LAK on r²SCAN geometries run on amorphous InGaZnO4, In atom (bonded to 4 O; 3.58 Å from the defect) at an O vacancy holding one H (charge +1; as H on metal; the missing O was bonded to 1 In, 1 Ga and 2 Zn; nearest metals Zn at 2.1 Å, Ga at 2.1 Å, In at 2.1 Å, Zn at 2.3 Å and Zn at 3.3 Å) (remark: such values missed their lab check, which had only other elements; a learned potential made the glass) finished: quadrupole coupling C_Q of ¹¹⁵In = -279 MHz